According to r²SCAN, Ca at the Σ5 (310)[001] symmetric tilt grain boundary in fcc Cu (substituting for Cu 1.1 Å from the boundary plane, one solute atom per 0.81 nm²) (remark: this method missed its lab check) has an energy change on moving the solute from a substitutional site in bulk Cu to the segregation site of -0.82 eV. According to DD-RSH-CAM, Ir on Zn's site in Zn2SnO4 (space group P4122) (on the 4a site with 6 O neighbours at a mean 2.13 Å) (remark: a further charge may be stable) has a most positive stable charge state of 3 e and a lowest stable charge state q of 0.00 e. According to PBEsol on HSE06 geometries, In_Hf-Zr_Hf in monoclinic HfO₂ (charge +1, spin 1, about C1 symmetry, nucleus: O with 1 Zr at 2.04 Å and 2 Hf at 2.08 to 2.16 Å, 2.67 Å from the atom with the most spin) has an isotropic hyperfine interaction with the oxygen-17 nucleus of -3.61 MHz, a ¹⁷O anisotropic HFCC A_aniso (A∥ = A_iso + 2A_aniso) of -8.52 MHz, an oxygen-17 quadrupole coupling constant (QCC) of -1.70 MHz and an integrated spin magnetization in the atom's Voronoi volume of 0.109 electrons. According to r2SCAN+rVV10, the etch step *RuCl3 + *Cl → RuCl4(g) (the Ru is an adatom, and takes Cl from the terrace) on (110) surface of RuAl with 4.0 terrace Cl per nm² (1.00 nm² cell) (remark: r2SCAN+rVV10's magnetism here may be an artefact) has a ruthenium-chlorine distance in the transition-state geometry, for the bond that forms of 3.08 Å, a r‡(Ru-Cl), shorter of two cleaved bonds of 2.39 Å, a r‡(Ru-Cl), longer of two cleaved bonds of 2.60 Å, a r(Al-Cl) at the TS, bond broken of 2.71 Å and a lower bound on ν‡, the imaginary frequency at the saddle point of 69 1/cm. At the rev-vdW-DF2//r2SCAN+rVV10 level, the etch step (*Si)3SiBr + HF(g) → (*Si)2SiBrF + *SiH (HF breaking the Si-Si back bond) on slab of Si(111) whose top-layer atoms are each capped with one Br (1.15 nm² cell) (remark: r2SCAN+rVV10 missed its lab check on barriers; a higher saddle may lie on the way; other bonds change too) shows an activation energy from the adsorbed state of 2.49 eV and an E(TS) − E(separated reactants) of 2.32 eV. According to rev-vdW-DF2, a TaF adsorbate on Al-terminated Al₃Ta(110) bearing 8.6 F atoms nm⁻² (1.4 nm² cell) (remark: this method missed its lab check on clean surfaces; the surface itself rearranges; the layer rearranges into a higher form than its reference, and a lower one may exist) has a formation energy relative to Ta(s), HF(g) and H₂(g) of 0.36 eV and an adsorption energy relative to that on the clean surface (positive = destabilized) of 0.49 eV. According to rev-vdW-DF2//r2SCAN+rVV10, the reaction Al* + 3 F* + 2 PEt3(g) → Al vacancy + AlF3(PEt3)2(g) at a top Al atom (originally bonded to 6 F) on 6-fold site of α-AlF₃(011̄2) (1.92 nm² cell) (remark: not checked against measurements) has an overall reaction energy per atom removed of 2.63 eV. At the PBEsol on rescaled r2SCAN geometries level, interstitial He in Al (space group Fm-3m) (most stable site, He taken from He gas) (remark: not checked against measurements) shows an E_sol (no ZPE) of 3.37 eV and an E_sol incl. r2SCAN ZPE of 3.46 eV. According to rev-vdW-DF2, CHCHCHCHC* → CHCHC* + C₂H₂* on the Si-terminated ZrSi₂(021) surface (c < a < b) (remark: not checked against measurements) has a Δ_rE for separately adsorbed species of -0.56 eV. According to r2SCAN ΔSCF on HSE06 geometries, a Zr atom (bonded to 6 O at 2.06 to 2.22 Å; 2.2 Å from the defect's centre; 1.4 Å into the orthorhombic Hf0.5Zr0.5O2 from the interface) at an O vacancy (charge 0; at the interface) in a stack of interface model of orthorhombic Hf₀.₅Zr₀.₅O₂(100) on a-Al₂O₃ (remark: atoms' shifts narrowly missed their lab check; one small model of the interface; the alloy is an ordered stand-in) has a Zr 3d BE shift vs. the same atom without the defect of -1.09 eV. According to PBEsol + non-self-consistent spin-orbit coupling on rescaled r2SCAN geometries, a freestanding 0.72 nm thick membrane with (0001) surface orientation, made of TaN (space group P6̄m2) (5 atomic layers, both faces Ta-terminated, with 6.7 F atoms/nm² adsorbed in an ordered layer on the top face) (remark: functionals differ widely on its moments) has a density of states at the Fermi energy per conductor atom of 0.297 states/(eV atom). According to r²SCAN, substitutional W on the Si site at the C core of the vacancy Frank partial in SiC (space group P6₃mc) (4H polytype, Burgers vector 1/4[0001], line along ⟨11-20⟩, fault plane (0001), lowest core structure found, one defect per 12.3 Å of line) (remark: this method missed its lab check in Si) has a dislocation binding energy for a Fermi level 0.57 eV above the valence band maximum, positive if attractive of 2.00 eV and a dislocation binding energy for a Fermi level 1.74 eV above the valence band maximum, positive if attractive of 2.47 eV. According to r²SCAN, an O atom (bonded to 1 Ga and 3 Zn; 3.29 Å from the defect) at interstitial H (charge +1; as a hydroxyl; nearest metals Ga at 2.4 Å, Ga at 2.5 Å, Zn at 2.8 Å, Zn at 2.8 Å and Ga at 3.0 Å) in a-Ga-Zn-O (cation ratio Ga:Zn = 1:1) (remark: such values missed their lab check; a learned potential made the glass) has an electric quadrupole coupling constant C_Q of the O-17 nucleus of -1.29 MHz and a η (EFG) of 0.54. According to r2SCAN-D4//ωB97X-D3(BJ), the homogeneous gas reaction SiH₂I₂ + GeH₂ → GeH₃SiHI₂ (bond insertion) (remark: the same calculation in ωB97M-V missed its lab check on activation energies; part of the path wasn't followed, so the barrier may be higher) has an activation enthalpy ΔH‡ at 298 K relative to separated reactants (singlet pathway) of -40.9 kJ/mol. At the r2SCAN+rVV10 level, a regular Al-O bond near the interface of Al₂O₃-covered In₀.₅Ga₀.₅As(001) (As-terminated) (1.0 Å into the amorphous Al2O3 from interface 1, the upper As-terminated (001) face of In0.5Ga0.5As against Al2O3, total charge 0, reaction: Al-O + HCl → Al-Cl + H-O) (remark: one path at one site in one model; the bonds that change differ from those named; an end point may not be fully relaxed; more than one step, with one saddle converged; not checked against measurements) shows a back-reaction barrier, E_b,rev of 1.92 eV. At the BEEF-vdW on rev-vdW-DF2 geometries level, an ordered monolayer of the phosphonic acid C11H23O3P (R-PO(OH)2 → RPO3H* + ½ H2, R = undec-10-enyl) on (111) face of bare iridium (5.24 molecules per nm², 1 per cell) (remark: not checked against measurements) shows a bare-surface work function Φ_0 of 5.72 eV. At the rev-vdW-DF2 level, the reaction Mo(cyclo[CCHCHCHCHCH])* → Mo* + cyclo[CCHCHCHCHCH]* on Mo/Si-terminated tetragonal MoSi2(110) (remark: this method puts whole depositions too far uphill) shows a Δ_rE for separately adsorbed species of 1.34 eV. According to LAK on r2SCAN geometries, a hydroxyl's O at interstitial H (charge -1; with two electrons trapped on metals) in In-Ga-Zn oxide (amorphous, 5:1:6 metal atomic ratio) (remark: such values missed their lab check; a learned potential made the glass; most sites may ionize in a larger cell; some sites aren't minima in HSE06; most sites include a lasting rearrangement of the glass; most sites are probably less stable than at charge +1) has an average magnitude of C_Q = e²qQ/h for ¹⁷O over the 8 sites with a bonding environment of 1 In and 1 Zn of 6.06 MHz and an average magnitude of C_Q = e²qQ/h for ¹⁷O over the 7 sites with a bonding environment of 1 In and 2 Zn of 5.64 MHz. According to ωB97M-V//r2SCAN+rVV10, acetic acid adsorbed on bare anatase TiO2(001) (coverage 0.78 per nm², reacted: split into C2H3O2 (on Ti) and H (on O), 1 O-H bond opened) (remark: the real surface's reconstruction is left out; the surface is metastable, as it has a lower form; other products may be lower) has an E_ads for reactive adsorption from the gas phase (negative if exothermic) of -2.79 eV. At the HSE06 level, the nitrogen-vacancy–fluorine complex near the interface of Si₃N₄-capped polar GaN (5.1 Å into the amorphous Si3N4 from interface 1, the Ga face, (0001), of GaN against Si3N4) (remark: one site in one model; includes a wider rearrangement of the stack; not checked against measurements) shows an energy change upon passivation, with atoms supplied by or released as F₂ molecules and the Fermi energy at the center of the GaN bandgap (negative when exothermic) of -3.32 eV and a ΔE_pass for HF → 1/2 H₂ passivation (exothermic < 0), E_F at midgap of GaN of -0.42 eV. According to optB88-vdW//rev-vdW-DF2, the reaction Al(CH3)2Cl* → Al(CH3)Cl* + CH3* on Al/Sc-terminated Al3Sc(111) precovered with 2.5 (MeCp) per nm² (2.03 nm² cell) (remark: the same calculation in rev-vdW-DF2 missed its lab check on clean surfaces' barriers; the surface itself rearranges; the layer rearranges into a higher form than its reference, and a lower one may exist; may include a further rebuilding of the surface; any barrier to entering the layer is left out) has a TS energy vs. gas-phase reactant of -0.39 eV. According to r2SCAN+rVV10, the reaction Si-CH3 + HBr → Si-Br + CH4 of one molecule with one Si-CH3 bond in amorphous organosilicate dielectric (SiCOH) containing one -CH3 group per silicon atom (simulated as Si₂₂C₂₂O₃₃H₆₆) (at one 1.84 Å bond picked as typical, with the attacked Si bonded to O at 1.63, O at 1.63, O at 1.63 and C at 1.84 Å, and the leaving C to 3 H and 1 Si at angles of 111°, 111° and 111° to the bond, in the product) (remark: the glass is a bond-switching model) has a q_Bader(attacked Si) of 3.16 e and a QTAIM charge of the molecule's Br atom of -0.71 e. According to r2SCAN+rVV10, the band of the umbrella of CH3 bonded to O (one mode per cell) at the reacting site before the step OMe* → O* + CH3* (earlier: OMe is adsorbed alone) on clean (110) surface of molybdenum (1.1 nm² cell) (remark: such values missed their lab check in r2SCAN+rVV10) has a harmonic frequency of 1442 1/cm and a harmonic frequency ω of the deuterated analog (D for H) of 1084 1/cm. According to PBEsol, the band of the rock of CH3 bonded to C (mixed with the C-C stretch of CH3 bonded to C; the 4th highest in wavenumber of 5 such; 2 modes per cell) at the reacting site after the step O-HfCl3* + tBuOH → O-HfCl2(OtBu)* + HCl (earlier: HfCl4 binds at O-H and loses Cl as HCl) on α-cristobalite SiO₂(101) surface with 4.9 single silanol groups per nm² (1.6 nm² cell) (remark: such values missed their lab check in r2SCAN+rVV10; the product may have lower forms) has a mean harmonic wavenumber weighted by IR intensity of 889 1/cm. According to optB86b-vdW, a bilayer of boron phosphide on MoSSe (S-Mo-Se from the bottom) midway between AbA Ba and AbA Cb stacking (sites lettered from the bottom, anions in capitals, strained to a common lattice) (remark: not checked against measurements) has a change in electrostatic potential from the bottom vacuum to the top vacuum of 893.4 mV. According to HSE06 on r2SCAN geometries, an O atom (bonded to 1 In and 3 Ga at 1.84 to 2.50 Å) in In-Ga-Zn oxide (amorphous, 1:4:1 metal atomic ratio) (defect-free, quenched sample 5) (remark: such values missed their lab check; a learned potential made the glass) has an electric quadrupole coupling constant C_Q of the O-17 nucleus of 2.95 MHz. According to RPBE on r2SCAN geometries, Mn migration by the interstitial mechanism in NbC (space group Fm-3m) (remark: not checked against measurements; the ideal crystal is unstable in this method) has a barrier to long-range 3D migration of 1.64 eV and a formation energy of the highest transition state for Mn migration, referenced to bulk Mn of 6.37 eV. According to r2SCAN+rVV10, a P-3m1 hexagonal La₂O₃ (112̄0) film, free-standing, 12 cation layers (indexed on a 3.9 × 3.9 × 6.1 Å cell, bare) (remark: not checked against measurements) has a ⟨d_M–O⟩ for surface μ_3-O of 2.36 Å, an average Bader charge of 3-fold coordinated surface O of -1.37 e, a ⟨d_M–O⟩ for surface μ_4-O of 2.50 Å and an average Bader charge of 4-fold coordinated surface O of -1.40 e. According to r2SCAN+rVV10//rev-vdW-DF2, the NH₃* → NH₂* + H* step on ruthenium(0001) carrying 3.1 preadsorbed N,N'-dimethylacetamidinate (Me-amd) ligands per nm² (1.59 nm² cell, Me-amd: N,N'-dimethylacetamidinate) (remark: not checked against measurements) has a Δ_rE for separately adsorbed species of -0.49 eV. According to HSE06 on r2SCAN geometries, a Zn atom (bonded to 5 O at 1.89 to 2.41 Å) in In-Ga-Zn oxide (amorphous, 2:1:3 metal atomic ratio) (defect-free, quenched sample 4) (remark: such values missed their lab check; a learned potential made the glass) has a ⁶⁷Zn quadrupole coupling constant (C_Q) of -22.7 MHz. According to r2SCAN+rVV10, an adsorbed niobium cluster of 2 atoms on clean α-Al₂O₃(0001) (lowest heaped or upright form) has a shortest Nb-Nb distance in the cluster of 2.14 Å, a minimum distance to surface O atoms of 2.17 Å, a Bader charge transfer from the cluster to the support (positive when the cluster loses electrons) of 0.57 e, a total Hirshfeld spin moment of the cluster of 2.4 μ_B and an adhesion energy of the cluster to the support, without cluster relaxation energy (positive = attractive) of 3.58 eV. At the r²SCAN level, an O atom (bonded to 1 In and 3 Zn; 3.60 Å from the defect) at an O vacancy holding one H (charge -1; as H on metal; the missing O was bonded to 1 In and 3 Zn; nearest metals In at 1.7 Å, Zn at 1.9 Å, Zn at 2.0 Å, Zn at 2.2 Å and Zn at 3.1 Å) in a-In-Zn-O (cation ratio In:Zn = 1:3) (remark: such values missed their lab check; a learned potential made the glass; it may ionize in a larger cell; metals trap two of the electrons, and in HSE06 such forms are almost never as stable as charge +1) shows an electric quadrupole coupling constant C_Q of the O-17 nucleus of 4.41 MHz and a η (EFG) of 0.20.